- Mo Σ3(111) grain boundary with S at interstitial site 1 (2-fold supercell): PET-MAD (a learned potential) segregation energy per defect -1.83 eV, volume expansion per unit boundary area 0.503 angstrom
- a (21-30) grain boundary in Ru with its roomy atom taken out: PET-MAD (a learned potential) segregation energy per defect -0.114 eV, grain boundary energy per unit area 2.63 J/m^2, volume expansion per unit boundary area 0.692 angstrom
- a Σ9(221) grain boundary in Cu with S for its tight atom: PET-MAD (a learned potential) segregation energy per defect -0.242 eV, volume expansion per unit boundary area 1.03 angstrom
- Mo Σ19(116) GB with C segregated interstitially to both site 1 and site 2: PET-MAD (a learned potential) segregation energy per defect -1.87 eV, grain boundary energy per unit area -0.0883 J/m^2, volume expansion per unit boundary area 0.447 angstrom
- a (11-22) grain boundary in Ru with S in hole 1 and its tight atom taken out: PET-MAD (a learned potential) segregation energy per defect -1.07 eV, volume expansion per unit boundary area 0.726 angstrom
- C-doped Σ3(111) Cu grain boundary (dopant on the compressed Cu site, large-volume Cu site vacant, 3-fold supercell): PET-MAD (a learned potential) segregation energy per defect 0.0505 eV, grain boundary energy per unit area 1.26 J/m^2, volume expansion per unit boundary area 1.02 angstrom
- Σ9(221) rhodium bicrystal with sulfur impurities occupying interstitial voids 1 and 2 of the boundary: PET-MAD (a learned potential) segregation energy per defect -1.41 eV, volume expansion per unit boundary area 0.974 angstrom
- a Σ19(116) grain boundary in Cu, second form, with O in hole 1: DFT-r2SCAN segregation energy per defect -0.911 eV, grain boundary energy per unit area 0.467 J/m^2, volume expansion per unit boundary area 0.354 angstrom, specific resistance 0.3243 fΩ m²
- Rh Σ5(210) GB with interstitial B (site 1) and Si substituting for Rh at the small-volume site: PET-MAD (a learned potential) segregation energy per defect -0.854 eV, volume expansion per unit boundary area 1.19 angstrom
- F-doped Rh Σ5(210) GB (interstitial site 1): PET-MAD (a learned potential, grain ang: 16, relaxed ang: 12) segregation energy per defect -1.39 eV, volume expansion per unit boundary area 0.767 angstrom
- a Σ5(210) grain boundary in Co with B in hole 1: r2SCAN (relaxing) segregation energy per defect -2.28 eV, grain boundary energy per unit area -1.18 J/m^2, volume expansion per unit boundary area 0.418 angstrom
- Ru (112̄3) GB with S segregated to interstitial site 1 and C to interstitial site 2: PET-MAD (a learned potential) segregation energy per defect -1.18 eV, grain boundary energy per unit area 0.255 J/m^2, volume expansion per unit boundary area 0.689 angstrom
- (101̄1) grain boundary in Ru with interstitial C at site 1: r2SCAN (on a learned potential's structure, coarse mesh) segregation energy per defect -0.525 eV
- Σ17(223) copper grain boundary with carbon in interstice 1 and sulfur replacing the host atom at the compact site: PET-MAD (a learned potential) segregation energy per defect 0.195 eV, grain boundary energy per unit area 0.95 J/m^2, volume expansion per unit boundary area 1.06 angstrom
- (101̄2) grain boundary in Ru with interstitial O at site 1 and substitutional O at the loose site: DFT-r2SCAN segregation energy per defect -1.51 eV, grain boundary energy per unit area -1.82 J/m^2, volume expansion per unit boundary area 1.19 angstrom, specific resistance 0.8853 fΩ m²
- Σ5 (100) twist boundary in molybdenum with both the loose-site atom and the tight-site atom removed: PET-MAD (a learned potential) segregation energy per defect -2.35 eV, grain boundary energy per unit area 2.29 J/m^2, volume expansion per unit boundary area 0.242 angstrom
- Σ13(510) tungsten grain boundary with fluorine replacing the host atom at the large-volume site: PET-MAD (a learned potential) segregation energy per defect -2.83 eV, volume expansion per unit boundary area 1.10 angstrom
- Ru (202̄1) GB with C segregated to interstitial site 1 and O to interstitial site 2: PET-MAD (a learned potential) segregation energy per defect -0.842 eV, grain boundary energy per unit area -0.302 J/m^2, volume expansion per unit boundary area 0.508 angstrom
- Σ27(115) grain boundary in Cu with O in hole 1 and S for its roomy atom, in a 2-fold cell: PET-MAD (a learned potential) segregation energy per defect -0.824 eV, grain boundary energy per unit area -0.0179 J/m^2, volume expansion per unit boundary area 1.08 angstrom
- H-doped Ir Σ5(210) GB (interstitial site 2): PET-MAD (a learned potential) segregation energy per defect -0.773 eV, volume expansion per unit boundary area 0.462 angstrom